{"compound": "half-Heusler HfCoAs", "method": "r2SCAN", "density [g/cm³]": 10.81, "energy above competing phases [meV/atom]": -50, "cohesive energy [eV/atom]": 5.47}
{"compound": "Na2Mg(N3)4", "space_group": "P2/m, #10", "method": "r2SCAN", "density [g/cm³]": 1.84, "energy above competing phases [meV/atom]": 141, "cohesive energy [eV/atom]": 4.13}
{"compound": "Cs3Mn2F9", "space_group": "Cm, #8", "method": "r2SCAN+U+rVV10", "density [g/cm³]": 4.39, "energy above competing phases [meV/atom]": 46}
{"compound": "GdCr2B6", "space_group": "Immm, #71", "method": "r2SCAN", "density [g/cm³]": 6.56, "energy above competing phases [meV/atom]": 7, "cohesive energy [eV/atom]": 5.89, "states at Fermi level [per eV per atom]": 0.33}
{"compound": "lithium aluminum disulfide (LiAlS2)", "space_group": "Pna21, #33", "method": "r2SCAN+rVV10", "density [g/cm³]": 2.07, "energy above competing phases [meV/atom]": -77, "cohesive energy [eV/atom]": 4.35}
{"compound": "Ag3Sb", "space_group": "Pmmn", "method": "r2SCAN", "density [g/cm³]": 9.50, "energy above competing phases [meV/atom]": 44, "cohesive energy [eV/atom]": 2.74, "states at Fermi level [per eV per atom]": 0.20, "expt.": "Ag3Sb (dyscrasite): density = 9.74 g/cm³ (natural mineral)"}
{"compound": "lithium orthothiogermanate (Li4GeS4)", "space_group": "P-1, #2", "method": "r2SCAN", "density [g/cm³]": 2.21, "cohesive energy [eV/atom]": 3.60, "expt.": "Li4GeS4 (orthorhombic, Pnma): density = 2.255 g/cm³ (X-ray density)"}
{"compound": "Rb4Pb2Hf3O7", "space_group": "P-1, #2", "method": "r2SCAN+rVV10", "density [g/cm³]": 5.91, "energy above competing phases [meV/atom]": 55, "cohesive energy [eV/atom]": 5.62}
{"compound": "MnVI5", "space_group": "P-1, #2", "method": "r2SCAN+U+rVV10", "density [g/cm³]": 5.05, "energy above competing phases [meV/atom]": 14}
{"compound": "K5TlO4", "space_group": "Pmmn", "method": "r2SCAN", "density [g/cm³]": 3.56, "energy above competing phases [meV/atom]": 14, "cohesive energy [eV/atom]": 3.01}
{"compound": "SrLuO(PO4)", "space_group": "C2/c, #15", "method": "r2SCAN+rVV10", "density [g/cm³]": 5.62, "energy above competing phases [meV/atom]": 132, "cohesive energy [eV/atom]": 6.30}
{"compound": "Lu2HfO5", "space_group": "Cmcm", "method": "r2SCAN", "density [g/cm³]": 8.52, "energy above competing phases [meV/atom]": 33, "cohesive energy [eV/atom]": 7.47}
{"compound": "Fr2LiCeF6", "space_group": "Fm-3m, #225", "method": "r2SCAN+U", "density [g/cm³]": 6.30, "energy above competing phases [meV/atom]": 42}
{"compound": "SbAs7", "space_group": "Pm, #6", "method": "r2SCAN+rVV10", "density [g/cm³]": 5.47, "energy above competing phases [meV/atom]": 19, "cohesive energy [eV/atom]": 3.01}
{"compound": "NaSr2OsO6", "space_group": "P21/c, #14", "method": "r2SCAN", "density [g/cm³]": 6.00, "energy above competing phases [meV/atom]": -40, "cohesive energy [eV/atom]": 5.16, "states at Fermi level [per eV per atom]": 0.20}
{"compound": "Ir3Se2Br5", "space_group": "P-1, #2", "method": "r2SCAN+D4", "density [g/cm³]": 7.65}